{"compound": "cubic Ra2LaOsO6", "space_group": "Fm-3m", "system": "neutral Ra vacancy (VRa), 30-atom simulation cell", "method": "HSE", "remark": "not the ground state", "computed gap between filled and empty levels [eV]": 0.214, "net spin moment of the cell [μB]": 7, "largest spin moment on one atom [μB]": 1.639}